First-principles data

orthorhombic (Pca2_1) Hf0.5Zr0.5O2(111) ferroelectric capacitor with Ru(0001) electrodes at zero bias, 6 cation planes thick, ordered alloy, hcp Ru strained to fit the film, abrupt single-domain model, polarization counted from cubic fluorite, with V in place of all the outermost cations and 1/2 O added for each outermost cation at its top interface, polarized toward the top interface / PBEsol with a finer k-mesh on r²SCAN+rVV10 geometries (remark: the same calculation in HSE06 missed its lab check; sensitive to spin; the film became distorted at an interface) / n-type SBH (polarization away from the interface) 1.64 eV / electron injection barrier at the electrode to which the polarization points 2.34 eV / hole SBH at the interface on the tail side of the polarization vector 2.37 eV / hole barrier height for polarization directed toward the interface 1.66 eV
a shorted capacitor of polar (Pca21) ZrO2 (111) between Ru(0001) electrodes, 6 cation planes thick, hcp Ru strained to fit the film, abrupt single-domain model, polarization counted from cubic fluorite, with 1/2 O added for each outermost cation at its top interface, polarized away from the top interface / RPBE on r²SCAN+rVV10 geometries (remark: the same calculation in HSE06 missed its lab check) / n-type SBH (polarization away from the interface) 1.86 eV / electron injection barrier at the electrode to which the polarization points 1.68 eV / hole SBH at the interface on the tail side of the polarization vector 2.05 eV / hole barrier height for polarization directed toward the interface 2.23 eV